Computed values

formula; space group; system; functional; remark; result
COSe; R3m; -; rVV10; -; "elastic stiffness c13 2.37 GPa; elastic stiffness c33 42.83 GPa; elastic stiffness c44 3.07 GPa; Poisson's ratio (Hill) 0.273"
Ni2CoV2Si4; P3m1; -; PBEsol; -; "elastic stiffness c13 133.4 GPa; elastic stiffness c33 267.2 GPa; elastic stiffness c44 88.60 GPa; maximum atom-resolved spin moment 0.537 μB; Poisson's ratio (Hill) 0.333; longitudinal sound velocity v_l (polycrystalline) 7.012 km/s"
CrMn2Si; I4/mmm; -; LDA; doubtful; "elastic stiffness c13 229.0 GPa; elastic stiffness c33 287.8 GPa; elastic stiffness c44 70.71 GPa; maximum atom-resolved spin moment 1.214 μB; MAE per atom (> 0 for easy axis) 0.005 meV per atom; magnetocrystalline anisotropy energy density (positive for an easy axis) 0.068 MJ/m³"
Sr2AsI; R-3m; -; HSE06; -; "elastic stiffness c13 15.59 GPa; elastic stiffness c33 41.93 GPa; elastic stiffness c44 15.23 GPa; Poisson's ratio (Hill) 0.243; longitudinal sound velocity v_l (polycrystalline) 3.429 km/s; polycrystalline shear wave velocity 1.998 km/s"
Ba2RbCsP2; P-4m2; -; PBEsol; -; "elastic stiffness c13 13.22 GPa; elastic stiffness c33 43.40 GPa; elastic stiffness c44 4.22 GPa; Poisson's ratio (Hill) 0.355; longitudinal sound velocity v_l (polycrystalline) 2.891 km/s; polycrystalline shear wave velocity 1.369 km/s"
Sc2Mg3O6; R3m; -; r2SCAN; -; "elastic stiffness c13 81.42 GPa; elastic stiffness c33 219.2 GPa; elastic stiffness c44 61.44 GPa; Poisson's ratio (Hill) 0.314; longitudinal sound velocity v_l (polycrystalline) 8.370 km/s; polycrystalline shear wave velocity 4.359 km/s"
Ni3In; I4/mmm; -; PBEsol; -; "elastic stiffness c13 164.1 GPa; elastic stiffness c33 209.4 GPa; elastic stiffness c44 92.72 GPa; Poisson's ratio (Hill) 0.352; longitudinal sound velocity v_l (polycrystalline) 5.145 km/s; polycrystalline shear wave velocity 2.460 km/s"
Zn4CoNb5; P4/mmm; -; r2SCAN; -; "elastic stiffness c13 121.0 GPa; elastic stiffness c33 213.5 GPa; elastic stiffness c44 114.2 GPa; maximum atom-resolved spin moment 1.483 μB; Poisson's ratio (Hill) 0.302; longitudinal sound velocity v_l (polycrystalline) 5.398 km/s"
MgAg2HfSe4; I-4; -; HSE06; -; "elastic stiffness c13 41.32 GPa; elastic stiffness c33 56.60 GPa; elastic stiffness c44 14.46 GPa; Poisson's ratio (Hill) 0.386; longitudinal sound velocity v_l (polycrystalline) 3.330 km/s; polycrystalline shear wave velocity 1.435 km/s"
PbFe5; P4/mmm; -; r2SCAN; -; "elastic stiffness c13 89.30 GPa; elastic stiffness c33 84.44 GPa; elastic stiffness c44 34.68 GPa; maximum atom-resolved spin moment 2.937 μB; Poisson's ratio (Hill) 0.360; longitudinal sound velocity v_l (polycrystalline) 3.799 km/s"
In2CS; I-42d; -; r2SCAN; -; "elastic stiffness c13 70.39 GPa; elastic stiffness c33 116.8 GPa; elastic stiffness c44 56.41 GPa; Poisson's ratio (Hill) 0.301; longitudinal sound velocity v_l (polycrystalline) 5.052 km/s; polycrystalline shear wave velocity 2.695 km/s"
AgScS2; P3m1; -; r2SCAN; -; "elastic stiffness c13 55.54 GPa; elastic stiffness c33 124.0 GPa; elastic stiffness c44 10.37 GPa; Poisson's ratio (Hill) 0.372; longitudinal sound velocity v_l (polycrystalline) 4.857 km/s; polycrystalline shear wave velocity 2.189 km/s"
Na2CsAsSe4; I-42m; -; PBEsol; -; "elastic stiffness c13 11.19 GPa; elastic stiffness c33 22.57 GPa; elastic stiffness c44 4.61 GPa; Poisson's ratio (Hill) 0.348; longitudinal sound velocity v_l (polycrystalline) 2.720 km/s; polycrystalline shear wave velocity 1.313 km/s"
Ni5Mn4; I4/mmm; -; r2SCAN; not the ground state; "elastic stiffness c13 96.54 GPa; elastic stiffness c33 170.5 GPa; elastic stiffness c44 114.0 GPa; maximum atom-resolved spin moment 3.715 μB; Poisson's ratio (Hill) 0.272; longitudinal sound velocity v_l (polycrystalline) 5.360 km/s"
Al8Fe4Zr; I4/mmm; at 5 GPa; r2SCAN; -; "elastic stiffness c13 58.57 GPa; elastic stiffness c33 350.3 GPa; elastic stiffness c44 83.01 GPa; maximum atom-resolved spin moment 1.793 μB; Poisson's ratio (Hill) 0.217; longitudinal sound velocity v_l (polycrystalline) 7.684 km/s"
Nb2CrCN2; I4/mmm; -; PBEsol; -; "elastic stiffness c13 129.9 GPa; elastic stiffness c33 359.0 GPa; elastic stiffness c44 95.47 GPa; maximum atom-resolved spin moment 1.710 μB; Poisson's ratio (Hill) 0.279; longitudinal sound velocity v_l (polycrystalline) 7.711 km/s"
Pd6MnZr; P4/mmm; using the TaMnPd6 cell parameters; PBEsol; -; "elastic stiffness c13 181.8 GPa; elastic stiffness c33 272.1 GPa; elastic stiffness c44 119.8 GPa; maximum atom-resolved spin moment 3.904 μB; Poisson's ratio (Hill) 0.333; longitudinal sound velocity v_l (polycrystalline) 5.325 km/s"
ZnLiTlS2; I-4m2; -; r2SCAN; -; "elastic stiffness c13 23.43 GPa; elastic stiffness c33 55.97 GPa; elastic stiffness c44 6.32 GPa; Poisson's ratio (Hill) 0.336; longitudinal sound velocity v_l (polycrystalline) 3.257 km/s; polycrystalline shear wave velocity 1.621 km/s"
Ni3PdPt3Fe7; P4mm; -; PBEsol; -; "elastic stiffness c13 163.8 GPa; elastic stiffness c33 312.0 GPa; elastic stiffness c44 130.2 GPa; maximum atom-resolved spin moment 2.861 μB; Poisson's ratio (Hill) 0.292; longitudinal sound velocity v_l (polycrystalline) 5.431 km/s"
AlCd2CuTe4; I-42m; -; PBEsol; -; "elastic stiffness c13 41.45 GPa; elastic stiffness c33 65.73 GPa; elastic stiffness c44 25.24 GPa; Poisson's ratio (Hill) 0.331; longitudinal sound velocity v_l (polycrystalline) 3.608 km/s; polycrystalline shear wave velocity 1.815 km/s"
Y2C; R-3m; -; HISS; -; "elastic stiffness c13 22.82 GPa; elastic stiffness c33 130.1 GPa; elastic stiffness c44 23.81 GPa; Poisson's ratio (Hill) 0.252; longitudinal sound velocity v_l (polycrystalline) 5.365 km/s; polycrystalline shear wave velocity 3.091 km/s"
Fe3PdPt2; P3m1; -; r2SCAN; -; "elastic stiffness c13 139.2 GPa; elastic stiffness c33 318.7 GPa; elastic stiffness c44 37.76 GPa; maximum atom-resolved spin moment 3.255 μB; Poisson's ratio (Hill) 0.391; longitudinal sound velocity v_l (polycrystalline) 4.489 km/s"
EuAgAl3; I4mm; -; HSE06; -; "elastic stiffness c13 50.29 GPa; elastic stiffness c33 94.96 GPa; elastic stiffness c44 43.92 GPa; maximum atom-resolved spin moment 6.968 μB; Poisson's ratio (Hill) 0.251; longitudinal sound velocity v_l (polycrystalline) 4.634 km/s"
NaKPH; P3m1; -; PBEsol; -; "elastic stiffness c13 4.21 GPa; elastic stiffness c33 30.00 GPa; elastic stiffness c44 4.95 GPa; Poisson's ratio (Hill) 0.281; longitudinal sound velocity v_l (polycrystalline) 4.267 km/s; polycrystalline shear wave velocity 2.354 km/s"